Simulation summary

Formula & Symmetry & Case & Functional & Remark & Result \\
\hline
an O vacancy near the interface of Al2O3/SiO2 on Si(001) & - & 0.9 Å into the amorphous SiO2 from interface 4, the lower (001) face of Si against SiO2, at a site bonded to 2 Si & TASK & one site in one model; shallow levels aren't counted & stable defect charge state q from VBM to CBM of Si 0.00 e \\
α-AlF3(01-12) at its sixfold site & - & reaction Al* + CO(g) → Al(CO)* at a top Al atom (originally bonded to 6 F), 1.92 nm² cell & HSE06-D3(BJ)//r2SCAN+rVV10 & not checked against measurements; a state may be metastable & ΔE_rxn for the ligand-uptake step -0.28 eV \\
a-In–Ga–Zn–O with cation ratio In:Ga:Zn = 1:1:4 & - & 12 O atoms (those within 4 Å of the defect) at an O vacancy (charge 0; the missing O was bonded to 2 In and 2 Zn; nearest metals In at 1.5 Å, Zn at 1.8 Å, Zn at 2.2 Å, Ga at 3.0 Å and In at 3.1 Å) & r2SCAN & not checked against measurements; a learned potential made the glass & average initial-state O 1s BE shift vs. the same atoms in the defect-free cell 0.21 eV \\
NbAl3 & I4/mmm & Mg migration by the vacancy mechanism, on Al's site, paired with a vacancy of Al & RPBE on r2SCAN geometries & the same calculation in r2SCAN missed its lab check & extrinsic diffusion activation energy (fixed vacancy concentration) 1.02 eV \\
bilayer of BiTeI (Te-Bi-I from the bottom) on BiTeI (I-Bi-Te from the bottom) in AcB CaB stacking & - & site letters run upward through the stack, cations lowercase and anions uppercase & rev-vdW-DF2 & not checked against measurements & dipole potential step (upper vacuum relative to lower vacuum) -50.4 mV; rigid-layer shear mode frequency 14.0 1/cm; ω_LBM (rigid layers) 22.6 1/cm; V_top − V_bottom (mean electrostatic potential at each layer's atoms) -47.3 mV \\
4H-SiC & P63mc & B on Si's site next to C on Si's site, in its lowest form at each charge & r2SCAN & the pair may not be bound; its two charges lie on unlike sites or axes; not checked against measurements & acceptor ionization energy (−/0) 0.56 eV; ∂(ε(0/-1) − E_VBM)/∂P -16 meV/GPa; pressure coefficient of the (0/-1) transition level relative to the conduction band, as depth below the CBM 18 meV/GPa \\
hydroxylated rutile SnO2(110), with 4.7 terminal OH and 4.7 bridging OH per nm² & - & ordered monolayer of the silanetriol C18H40O3Si (O-H* + R-Si(OH)3 → O-Si(OH)2R* + H2O, R = octadecyl), 3.11 molecules per nm², 2 per cell & r2SCAN+rVV10 on rev-vdW-DF2 geometries & not checked against measurements; sensitive to the slab's thickness; the silanes aren't cross-linked & monolayer formation energy per molecule from the uncoated substrate and the vapor (negative values favorable) -1.97 eV \\
AlN (aluminum nitride) & P6₃mc & periodically ordered alloy containing 1 B_Al per 2 Al lattice sites, wurtzite-derived AlBN₂ supercell, neutral, Cm, B in whole (0001) planes, under (101̄0)[1̄21̄0] shear, other stress components fully relaxed & HSE06 on r2SCAN geometries & not checked against measurements; the cell distorts with no load, and only one orientation of that was followed; B has broken a bond, so the cell is no longer wurtzite; earlier instabilities weren't tested & ideal shear strength τ_max (estimated at the strain where the r2SCAN stress peaks) 7.32 GPa \\
gaseous WCl3F2 & - & - & ωB97X-D3(BJ) & - & net dipole moment 0.11 D \\
amorphous In-Zn oxide (In:Zn = 1:2) & - & Zn atom (bonded to 4 O; 2.81 Å from the defect) at interstitial H (charge -1; as H on metal; nearest metals Zn at 1.6 Å, Zn at 1.7 Å, In at 2.8 Å, Zn at 2.8 Å and Zn at 3.3 Å) & r2SCAN & such values missed their lab check; a learned potential made the glass; usually not the lowest form at this charge & ⁶⁷Zn quadrupolar coupling constant C_Q -19.8 MHz; asymmetry parameter η of the electric field gradient tensor 0.39 \\
the aqueous cleavage of the Al-N bond of Al(OH)F(H2O)-NHAl(OH)2(H2O) (a cluster model of AlN) by OH⁻ & - & 3 further explicit waters, etchant at 1 mol/L, hydrolysis & r2SCAN-D4/SMD//B3LYP-D4 & this method missed its lab check; includes the metal's uptake of water; the metal may hold too few waters; forms with a further bridge, which can be much lower, were left out & G_rel of the reactant complex (RC) at 25 °C, with the infinitely separated reactants set to zero -59.2 kJ/mol; relative Gibbs free energy of the Al–N cleavage TS at 25 °C (separated reactants = 0) -16.1 kJ/mol; relative free energy of the product complex (PC) at 25 °C, with the sum of the isolated reactants set to zero -102.4 kJ/mol \\
OH-terminated α-cristobalite SiO₂(101) with 4.9 single Si-OH groups per nm² & - & band of the Si-O stretch of OH bonded to Hf and Si (mixed with the torsion of OH bonded to Si; 2 modes per cell) at the reacting site before the step Hf-O-H* + ZnEt2 → Hf-O-ZnEt* + C2H6 (earlier: HfCl4 binds at O-H and loses Cl as HCl, then H2O replaces the grafted group's Cl with OH, releasing HCl (three times)), cell area 1.6 nm² & r2SCAN+rVV10 & not checked against measurements & IR intensity per cell with the field normal to the surface 32 km/mol \\
monoclinic hafnia & - & Nb substitutional on Hf neighboring a S substitutional on O, charge 0, spin 1/2, on the O site with 3 Hf at a mean 2.08 Å, about C1 symmetry, nucleus: Hf with 7 O at 2.04 to 2.23 Å, 3.49 Å from the atom with the most spin & HSE06 & hardly checked against measurements for such a metal; the isotropic part lacks core polarization & smallest-magnitude principal value of the ¹⁷⁷Hf hyperfine tensor 11.3 MHz; hafnium-177 hyperfine interaction tensor eigenvalue with the middle absolute value 12.1 MHz; principal component of A(¹⁷⁷Hf) with the largest absolute value 13.1 MHz \\
the reaction AlH(iPr-amd)* → AlH* + iPr-amd* on Al-terminated Ni2Al3(10-11) & - & iPr-amd: N,N'-diisopropylacetamidinate & rev-vdW-DF2 & - & Al-N bond length in the transition state (breaking bond) 2.22 angstrom; rigid-slab imaginary frequency at the first-order saddle point, given as a positive number 21 1/cm; net atomic Bader charges summed over the adsorbate in the transition state -1.33 e; zero-point energy correction to the forward activation energy 0.03 eV \\
oxygen interstitial (O_i) in a-In-Ga-Zn-O with In:Ga:Zn = 3:1:2 & - & site whose q = 0 relaxed structure is a peroxide, cation distances 1.93 Å (Zn) and 2.44 Å (In) for one O, 2.27, 2.31 and 2.32 Å (all In) for the other & DD-PBE0 & a learned potential made the glass; not checked against measurements, and a related check on crystals missed; a single hole may be bound too weakly; one site in one model; includes a lasting rearrangement of the glass; a lower form of another sort isn't counted & correlation energy U -0.96 eV \\
a-Al₂O₃/a-In₃GaZn₂O₈ stack & - & Ga atom (bonded to 1 N at 1.91 Å and 4 O at 1.93 to 2.11 Å; bonded to the added N; 0.9 Å into the amorphous In3GaZn2O8 from the interface) at an O vacancy with added N (charge -1; 0.1 Å into the amorphous In3GaZn2O8 from the interface) in a stack & HSE06 ΔSCF & atoms' shifts narrowly missed their lab check; one small model of the interface & Ga 2p chemical shift from the average binding energy in the bulk-like region of the amorphous In₃GaZn₂O₈ in the absence of the defect -0.18 eV \\